At the DFT (PBEsol) level, Ga5Al5C6N2 in P3m1 (+3.6% shear strain between [11-20] and [1-100]) shows a mean distance to the nearest neighbour of 1.942 Å, a shortest distance from C to its first shell of neighbours of 1.889 Å and a longest distance from C to its first shell of neighbours of 2.289 Å.
According to DFT (LDA), TiGeSi in #43 (+2.4% shear deformation between [100] and [001]) has a mean distance to the nearest neighbour of 2.545 Å, a shortest distance from Ge to its first shell of neighbours of 2.546 Å and a longest distance from Ge to its first shell of neighbours of 2.815 Å.
At the DFT (PBE) level, PdFe in P4/mmm (on the lattice of NiFe) shows a mean distance to the nearest neighbour of 2.510 Å and a mean distance from the Pd site to its 12 nearest neighbours of 2.518 Å.
At the DFT (PBEsol) level, sodium tantalate (NaTaO3) in #161 (remark: doubtful) shows a mean distance to the nearest neighbour of 2.039 Å.
According to DFT (PBEsol), Ba2OS in #166 ((0001) plane strained biaxially by +2%, remaining dimensions unchanged) has a mean distance to the nearest neighbour of 2.929 Å, a shortest distance from Ba to its first shell of neighbours of 2.864 Å and a longest distance from Ba to its first shell of neighbours of 3.121 Å.
According to DFT (PBE), In8P6AsSb in #8 (+3.38% shear deformation between [001] and [010]) has a mean distance to the nearest neighbour of 2.598 Å, a shortest distance from In to its first shell of neighbours of 2.551 Å and a longest distance from In to its first shell of neighbours of 2.814 Å.
According to DFT (PBE), Sc5AlN6 in R3 (on the lattice of Ga5AlN6) has a mean distance to the nearest neighbour of 1.914 Å and a mean distance from the Sc site to its 4 nearest neighbours of 2.000 Å.
According to DFT (PBE), YScInN3 in #156 (+1.2% shear deformation between [11-20] and [0001]) has a mean distance to the nearest neighbour of 2.320 Å, a shortest distance from N to its first shell of neighbours of 2.268 Å and a longest distance from N to its first shell of neighbours of 2.410 Å.
At the r2SCAN+D3(BJ) level, GeSiSb2Cl2 in #25 (using the GeSiAs2Cl2 cell parameters) shows a mean distance to the nearest neighbour of 2.414 Å and a mean distance from the Sb site to its 2 nearest neighbours of 2.523 Å.
At the PBE+D3(BJ) level, Lu2Bi2AsCl in #156 (using the Y2Bi2AsCl cell parameters) shows a mean distance to the nearest neighbour of 2.951 Å and a mean distance from the Lu site to its first shell of neighbours of 3.217 Å.
At the DFT (PBEsol) level, Li7SbO6 in #146 (+3.6% shear deformation between [1-100] and [11-20]) shows a mean distance to the nearest neighbour of 1.917 Å, a shortest distance from O to its first shell of neighbours of 1.836 Å and a longest distance from O to its first shell of neighbours of 2.099 Å.
At the DFT (r2SCAN) level, ZrSnO4 in #5 ((001) plane strained biaxially by +1.5%, remaining dimensions unchanged) (remark: doubtful: a control may not isolate what it is meant to, or may not be quite as described) shows a mean distance to the nearest neighbour of 1.944 Å, a shortest distance from Zr to its first shell of neighbours of 1.953 Å and a longest distance from Zr to its first shell of neighbours of 1.959 Å.